| Crystal | Symmetry | Case | Theory | Remark | Electron work function [eV] | observed |
|---|---|---|---|---|---|---|
| MgGa₃ intermetallic | Pm-3m, cubic | (111) face, 7.2 Å thin film | r²SCAN+SOC | - | 4.03 | - |
| Ta2WCu | - | (110) film, about 9 Å thick, with Rh for the outermost Cu | r²SCAN | - | 4.76 | - |
| TaMn intermetallic | Pm-3m, cubic | (110) face, 8.6 Å thin film | optPBE-vdW | doubtful | 4.91 | - |
| Sc₂Cu₂Sn intermetallic | P4/mbm, tetragonal | (100) face, 7.1 Å thin film | N12 | - | 3.20 | - |
| V₅GaAl₂ intermetallic | I4/mmm, tetragonal | (100) face, 3.7 Å thin film | LDA | - | 4.56 | - |
| Ti | R-3m, rhombohedral | (11-20) face, 7.2 Å thin film | GGA-PBEsol | - | 3.36 | Ti (hcp, P63/mmc): work function = 4.33 eV |
| MgCo₄Sn₆ intermetallic | I-42m, tetragonal | (001) face, 14.0 Å thin film | GGA-PBEsol | - | 4.63 | - |
| VO₂(R) | - | (110) face, 9.6 Å thin film | r²SCAN | - | 5.73 | VO2 (P21/c): work function = 4.81 eV |
| AuAg intermetallic | Pmma, orthorhombic | (001) face, 10.0 Å thin film | rev-vdW-DF2 | doubtful | 5.16 | - |
| manganese ruthenium arsenide (MnRu₂As) | Fm-3m, cubic | (110) face, 4.2 Å thin film | r²SCAN | doubtful | 4.33 | - |
| CoCu₆Al intermetallic | R-3m, rhombohedral | (11-20) face, 4.0 Å thin film | HISS | - | 4.51 | - |
| Sc3SiSe2 | Immm | (010) surface, 10.8 Å film | GGA-PBEsol | - | 3.63 | - |
| TiNbMnRu intermetallic | P4mm, tetragonal | (110) face, 10.7 Å thin film | r²SCAN+rVV10 | - | 4.65 | - |
| Hf₂ZrNi intermetallic | P4/mmm, tetragonal | (110) face, 4.5 Å thin film | LDA | - | 4.17 | - |
| LaSc2Ga2 | I4/mmm | (100) surface, 6.6 Å film | r²SCAN | - | 3.20 | - |
| Ba₂In₆Sn intermetallic | P-3m1, trigonal | (10-10) face, 11.7 Å thin film | HSE | - | 2.96 | - |